{"formula": "substitutional fluorine impurity (F_O) in amorphous Ga2O3", "case": "at an O site originally bonded to Ga at 1.86 Å, Ga at 1.89 Å, Ga at 1.96 Å, Fermi level at the conduction band minimum, against ½F2 and ½O2", "xc": "DD-PBE0", "remark": "a learned potential made the glass; not checked against measurements; one site in one model", "formation energy in charge state +1 [eV]": 0.89}
{"formula": "a free-standing (001) film of 6 cation layers cut from polar orthorhombic (Pca21) HfO2", "case": "polar axis c, with 1 × (3 O replaced by 2 N) on each face per 26 Å² cell, faces named by its polarization as cut", "xc": "PBEsol on r2SCAN+rVV10 geometries", "remark": "not checked against measurements; the film left that phase as it relaxed, and what it became depends on the search; rough, as the bare film leaves this phase", "oxygen-to-nitrogen exchange reaction energy of the bare film with NH3, evolving H2O, per 3 O replaced by 2 N (negative when favoured) [eV]": 5.149}
{"formula": "zinc-blende gallium monoarsenide", "sg": "F-43m, #216", "xc": "r2SCAN + Boltzmann transport (3- and 4-phonon and isotope scattering)", "remark": "only informally compared with measurements", "lattice thermal conductivity (T = 300 K, boundary mean free path Λb = 20 nm) [W/m·K]": 7.18, "lattice thermal conductivity (T = 300 K, boundary mean free path Λb = 100 nm) [W/m·K]": 16.6, "lattice thermal conductivity (T = 300 K, boundary mean free path Λb = 1000 nm) [W/m·K]": 31.3}
{"formula": "gaseous Ti(NMe2)3⁺", "case": "cation of: tris(dimethylamido)titanium", "xc": "ωB97M-V//ωB97X-D3(BJ)", "GS spin multiplicity": 1}
{"formula": "H-covered InP(001)-2×2", "case": "reaction Zn(CH3)2(g) + H* → ZnCH3* + CH4(g) (exchange with a surface group; the molecule's C atom bonds to the surface group's H atom, and the rest of the molecule stays on the surface) at a surface P atom, one H on each dimer, 1.39 nm² cell", "xc": "RPBE//r2SCAN+rVV10", "remark": "not checked against measurements", "surface reaction barrier from the adsorbed reactant, E_act [eV]": 0.96, "ETS relative to separated reactants [eV]": 1.21, "reverse barrier height with respect to the products in their adsorbed state [eV]": 2.00, "overall energy barrier including desorption (largest rise from any state to a later one) [eV]": 1.21}
{"formula": "bare (100) face of Si with tilted dimers in p(2×2) periodicity", "case": "one impact of a neutral 25 eV Ar atom, incident along the normal, on a line that passes 1.79 Å from Si at the top and 0.84 Å from Si 1.4 Å below the top, slab at 0 K", "xc": "r2SCAN molecular dynamics", "remark": "one trajectory, not a mean", "end-of-run kinetic energy of the non-escaping atoms at t = 463 fs [eV]": 6.96, "ΔE_pot at end of run (463 fs) [eV]": 8.88, "final energy loss to the surrounding solid through damping after 463 fs [eV]": 8.33}
{"formula": "gas-phase dissociative ionization e⁻ + Si(CH2SiMe3)F3 → Si(CH2SiMe3)F2 + F⁺ + 2 e⁻", "xc": "ωB97M-V//ωB97X-D3(BJ)", "remark": "not checked against measurements", "minimum energy thermochemically required for the reaction at 0 K [eV]": 24.49}
{"formula": "Ni substituting for Pt in free-standing monolayer 1T-PtS2", "xc": "HSE06", "remark": "such sites, shapes and spins missed their lab check", "Ni–S bond length to the nearest neighbor (q = +1) [Å]": 2.28, "Bader charge of the Ni atom in charge state +1 [e]": 0.72, "total spin magnetisation (q = 0) [μ_B]": 0.0, "Ni–S bond length to the nearest neighbor (q = 0) [Å]": 2.28, "Bader charge of the Ni atom in charge state 0 [e]": 0.73, "total spin magnetisation (q = -1) [μ_B]": 1}
{"formula": "α-cristobalite SiO2(101) with 4.9 single silanols per nm²", "case": "reaction O-Si(nPr)(OMe)2* + H2O → O-Si(nPr)(OH)(OMe)* + MeOH (co-reactant's ligand exchange; following O-H* + Si(nPr)(OMe)3 → O-Si(nPr)(OMe)2* + MeOH; the grafted Si is bonded to one O of the surface), 1.63 nm² cell", "xc": "RPBE//r2SCAN+rVV10", "remark": "r2SCAN+rVV10 missed its lab check on barriers; a higher saddle may lie on the way", "surface reaction barrier from the adsorbed reactant, E_act [eV]": 1.59, "ETS relative to separated reactants [eV]": 1.26, "reverse barrier height with respect to the products in their adsorbed state [eV]": 1.38}
{"formula": "a-TiO2 (4.1 OH/nm²)", "case": "reaction O-H* + MoCl5 → O-MoCl4* + HCl at a full inhibitor layer of butanethiol (bound by BuSH + OH* → C4H9S* + H2O; 2.7 per nm²), 1.46 nm² cell", "xc": "rev-vdW-DF2//r2SCAN+rVV10", "remark": "not checked against measurements; one patch of a glass that a learned potential made; other bonds change too", "ΔE, separated reactants → separated products [eV]": 0.02}
{"formula": "non-crystalline In-Ga oxide of metal composition In:Ga = 3:1", "case": "O atom (bonded to 3 In and 1 Ga; 3.65 Å from the defect) at interstitial H (charge +1; as a hydroxyl; nearest metals Ga at 2.5 Å, In at 2.7 Å, Ga at 2.9 Å, Ga at 3.2 Å and In at 3.2 Å)", "xc": "r²SCAN", "remark": "such values missed their lab check; a learned potential made the glass", "¹⁷O C_Q [MHz]": -3.59, "asymmetry parameter η of the electric field gradient tensor": 0.06}
{"formula": "Ge (Fd-3m) with Si on 3.12% of the Ge sites (1.4×10²¹ cm⁻³)", "case": "periodic array of neutral dopants, at the undoped r2SCAN lattice, no spin-orbit coupling, conduction band edge taken at L", "xc": "TASK on r2SCAN geometries", "remark": "not checked against measurements", "Γ-valley energy relative to the conduction band minimum in the undoped host [eV]": -0.077, "conduction valley shift (EΓ − Ec)_doped − (EΓ − Ec)_undoped [eV]": 0.049, "energy separation of the Δ valley at 0.81 ΓX from the conduction band edge in the undoped material [eV]": 0.439, "Δ(E_valley − Ec), doped minus undoped, for the CB valley at 0.81 of Γ→X [eV]": -0.037}
{"formula": "HfN", "sg": "Fm-3m", "case": "randomly placed Mo atoms on Hf sites, 2.9 per 100 lattice sites, or 6% of the Hf sites", "xc": "PBEsol", "minimum Mo–Mo nearest-neighbor distance [Å]": 3.26, "closest Mo···Hf contact [Å]": 2.97, "closest Mo···N contact [Å]": 2.23, "minimum Hf–Hf nearest-neighbor distance [Å]": 3.06, "closest Hf···N contact [Å]": 2.16, "minimum N–N nearest-neighbor distance [Å]": 3.05}
{"formula": "ion-pair production in the gas phase (e + SiCl(OH) → Si(OH)⁺ + Cl⁻ + e)", "xc": "B2GP-PLYP-D3(BJ)//ωB97X-D3(BJ)", "remark": "not checked against measurements", "minimum energy thermochemically required for the reaction at 0 K [eV]": 7.65}
{"formula": "pair of neutral Cl and Ir atoms in vacuum", "case": "lowest electronic state found, classical scattering by the repulsive part of the potential, by centre-of-mass energy", "xc": "scalar-relativistic r2SCAN", "remark": "not checked against measurements", "cross section for momentum transfer at an energy of 100 eV [Å²]": 4.01, "cross section for momentum transfer at an energy of 300 eV [Å²]": 2.58, "cross section for momentum transfer at an energy of 1000 eV [Å²]": 1.41, "cross section for momentum transfer at an energy of 3000 eV [Å²]": 0.727}
{"formula": "AbA BcB CaC van der Waals homostructure of 3 MoSe2 layers", "case": "sites lettered from the bottom, anions in capitals, doped by two symmetric gates, carriers at 300 K, atoms held fixed", "xc": "rev-vdW-DF2", "remark": "not checked against measurements", "fraction of free carriers localised on layer 1 from the bottom at an electron concentration of 1×10¹³ cm⁻²": 0.37, "fraction of free carriers localised on layer 2 from the bottom at an electron concentration of 1×10¹³ cm⁻²": 0.44, "fraction of free carriers localised on layer 3 from the bottom at an electron concentration of 1×10¹³ cm⁻²": 0.18, "fraction of free carriers localised on layer 1 from the bottom at an electron concentration of 3×10¹³ cm⁻²": 0.37, "fraction of free carriers localised on layer 2 from the bottom at an electron concentration of 3×10¹³ cm⁻²": 0.41, "fraction of free carriers localised on layer 3 from the bottom at an electron concentration of 3×10¹³ cm⁻²": 0.22}
{"formula": "wurtzite GaN with Zn on 16.7% of the cation sites and Ti on 16.7% of the cation sites", "case": "(0001) film at -2% biaxial strain, one quasi-random Ga32Zn8Ti8N48 cell, single domain", "xc": "r2SCAN+rVV10", "electronic (clamped-ion) part of the piezoelectric coefficient e33 [C/m²]": -1.11, "internal-strain part of the piezoelectric stress constant e33 [C/m²]": 1.70, "clamped-ion elastic modulus C33 [GPa]": 451}
{"formula": "added Mo atom in a-SiOCN (11% H)", "case": "mean over cells' lowest sites", "xc": "HSE06 on r2SCAN geometries", "remark": "not checked against measurements; the glass is a bond-switching model", "(3+/2+) triple donor level above the valence band [eV]": 0.35, "(2+/+) double donor level above the valence band [eV]": 1.64, "(+/0) donor level above the valence band [eV]": 2.71}
{"formula": "SiI3OC(CH3)(CHC(CH3)(O)) adsorbed on Si-terminated MnP-type RhSi(011) (axes b < a < c)", "xc": "rev-vdW-DF2", "remark": "this method missed its lab check on binding energies; a lower, chelated state may have been missed", "Gibbs free energy change on adsorption (harmonic) at 200 °C and 10 Pa [eV]": -0.94, "Gibbs free energy change on adsorption (harmonic) at 300 °C and 10 Pa [eV]": -0.61, "Gibbs free energy change on adsorption (harmonic) at 400 °C and 10 Pa [eV]": -0.29}
{"formula": "interstitial H near the interface of nitrided SiO2 on 4H-SiC(11-20)", "case": "5.5 Å into the amorphous SiO2 from interface 1, bonded to 1 O at charge +1, bonded to 1 Si at charge -1", "xc": "TASK", "remark": "one site in one model; its depth differs with its charge; the same calculation in HSE06 missed its lab check", "effective correlation energy U_eff at charge state 0 [eV]": -0.78}
{"formula": "wurtzite gallium mononitride", "sg": "P6_3mc, #186", "case": "Sr_Ga defect, net spin 2 μB at charge +1 and 1 μB at charge 0", "xc": "HSE06", "remark": "the carrier changes its orbital on the way; from an extrapolated curve; such barriers missed their lab check, and real ones can be far lower", "Marcus hole-capture barrier, q = 0 [eV]": 0.04}
{"formula": "low-density amorphous InGaZnO4 (5.53 g/cm³)", "case": "O atom (bonded to 3 In and 1 Zn at 2.07 to 2.32 Å), defect-free, quenched sample 1", "xc": "r2SCAN with semicore states", "remark": "such values missed their lab check; a learned potential made the glass", "¹⁷O C_Q [MHz]": 2.92}
{"formula": "tetragonal germanium(IV) oxide", "case": "P_Ge defect, charge +1, no free-carrier scattering, 1e20 defects/cm³", "xc": "PBEsol (partly with r2SCAN force constants) + T-matrix and Boltzmann transport", "remark": "the same calculation in r2SCAN missed its lab check on dopants that give free carriers", "average defect scattering rate of 1.5 THz phonons from mass contrast alone [ns⁻¹]": 0.060, "average defect scattering rate of 2 THz phonons from mass contrast alone [ns⁻¹]": 0.19, "average defect scattering rate of 3 THz phonons from mass contrast alone [ns⁻¹]": 1.0, "average defect scattering rate of 4 THz phonons from mass contrast alone [ns⁻¹]": 4.3, "average defect scattering rate of 6 THz phonons from mass contrast alone [ns⁻¹]": 26, "average defect scattering rate of 8 THz phonons from mass contrast alone [ns⁻¹]": 33}
{"formula": "clean Cu(111)", "case": "reaction Si(nBu)(OH)3 → C4H11O3Si* + H* (by O-H scission; Si(nBu)(OH)3 = butyltrihydroxysilane), 0.88 nm² cell", "xc": "r2SCAN+rVV10", "remark": "this method missed its lab check on barriers; crowded by its periodic images", "ETS − EIS, with the adsorbed state as initial state (IS) [eV]": 0.91, "ETS relative to the separated reactants [eV]": -0.21}
{"formula": "H atom transfer from adsorbed AlH2(CH3) to the Al-terminated Al3Ta(110) surface, leaving AlH(CH3)*", "xc": "optB88-vdW//rev-vdW-DF2", "remark": "the same calculation in rev-vdW-DF2 missed its lab check; the top lies below the separated reactants or products", "activation energy from the adsorbed reactant [eV]": 0.69, "saddle-point energy with respect to the gaseous reactant [eV]": -1.44}
{"formula": "amorphous SiOCN containing 11 atomic percent hydrogen (modeled as Si40O40N18C10H14)", "case": "reaction Si-C + H2O → Si-OH + H-C of one molecule with one Si-C bond, at one 1.86 Å bond picked as typical, with the attacked Si bonded to 2 O, 1 N and 1 C, and the leaving C to 2 H and 2 Si at angles of 109°, 110° and 112° to the bond, in the product", "xc": "r2SCAN+rVV10", "remark": "the glass is a bond-switching model", "atoms-in-molecules (AIM) charge on the Si undergoing attack [e]": 3.20, "leaving C Bader charge [e]": -0.76, "Bader charge of the oxygen from the molecule [e]": -1.48, "Bader charge q(H) of the transferred atom [e]": 0.10}
{"formula": "Si* on Mo(110) with 10.7 pre-adsorbed Si* per nm²", "case": "1.12 nm² cell", "xc": "optB88-vdW//rev-vdW-DF2", "remark": "the same calculation in rev-vdW-DF2 missed its lab check on clean surfaces; an adsorbed state may be short-lived", "formation energy w.r.t. SiH4(g) + H2(g) [eV]": -0.55, "adsorption energy relative to that on the clean surface (positive = destabilized) [eV]": 0.50}
{"formula": "vanadium aluminium carbide MAX phase", "sg": "P6_3/mmc, #194", "xc": "HSE06", "remark": "not checked against measurements; this method has a lower state, which isn't used", "areal ballistic conductance for transport normal to the (0001) plane [×10¹⁵ S/m²]": 0.321, "areal ballistic conductance for transport normal to the (10-10) plane [×10¹⁵ S/m²]": 0.767, "areal ballistic conductance for transport normal to the (11-20) plane [×10¹⁵ S/m²]": 0.766, "areal ballistic conductance for transport normal to the (10-11) plane [×10¹⁵ S/m²]": 0.757, "direction-averaged specific Sharvin conductance [×10¹⁵ S/m²]": 0.652}
{"formula": "gas-phase reaction Si(NMe2)3(OPh) → Si(NMe2)3 + OPh", "xc": "PBE0-D3(BJ)", "remark": "not checked against measurements", "BDE at 298 K [kJ mol⁻¹]": 417.8, "reaction entropy at 298 K and 1 bar [J/(mol K)]": 210}
{"formula": "OH-covered wurtzite CoO(0001) (5.7 bridging OH/nm²) as a model for the native oxide on Co", "case": "reaction O-H* + MoO2Cl2 → O-MoO2Cl* + HCl, 1.40 nm² cell, gas at 10 Pa", "xc": "transition-state theory on optB88-vdW//r2SCAN+rVV10", "remark": "r2SCAN+rVV10 missed its lab check on sticking probabilities; a lower path may exist; a structure isn't fully relaxed; includes a rearrangement of the surface; other bonds change too; the adsorbed product is no minimum; this method nearly closes the oxide's gap", "log10(net TOF / s⁻¹) at 150 °C, without competing reactions": -4.0, "log10(net TOF / s⁻¹) at 250 °C, without competing reactions": -1.0, "log10(net TOF / s⁻¹) at 350 °C, without competing reactions": 1.1, "log10(net TOF / s⁻¹) at 450 °C, without competing reactions": 2.6}
{"formula": "Al2Lu", "sg": "Fd-3m, #227", "case": "random distribution of aluminum vacancies, 5.9 per 100 lattice sites, or 9% of the Al sites, atoms at rest, averaged over directions", "xc": "r2SCAN + Kubo-Greenwood on PBEsol geometries", "remark": "not checked against measurements", "residual electrical resistivity [μΩ cm]": 82.3, "residual resistivity per unit defect concentration [μΩ cm per % of sites]": 14}
{"formula": "gaseous SnCl2(SMe)", "case": "name: dichloro(methanethiolato)tin", "xc": "ωB97M-V//ωB97X-D3(BJ)", "remark": "not checked against measurements", "EA_adiab [eV]": 3.63}